Computed values

crystal & symmetry & system & theory & remark & largest ratio of power factor to scattering time at 300 K [×10¹⁰ W/(m K² s)] & largest ratio of power factor to scattering time at 600 K [×10¹⁰ W/(m K² s)] & largest ratio of power factor to scattering time at 900 K [×10¹⁰ W/(m K² s)] \\
\hline
MgHg$_2$CdTe$_4$ & No. 121 & p-type transport & HSE06 with spin–orbit coupling & - & 5.9 & 16 & 31 \\
ordered Hg$_{0.25}$Cd$_{0.75}$O & No. 31 & electrons in the conduction band & r2SCAN with spin–orbit coupling & The undoped crystal's own electrons and holes change the coefficient by 10 μV/K or more up to 10¹⁹ per cm³ at 300 K, up to 10¹⁹ at 600 K and up to 10¹⁹ at 900 K, and the second set's often at heavier doping and lower temperature too. Those values hang on the gap, and on giving electrons and holes the same relaxation time. r2SCAN usually makes a gap too narrow. HSE06 gives these bands a gap of 0.56 eV & 1.4 & 3.4 & 6.8 \\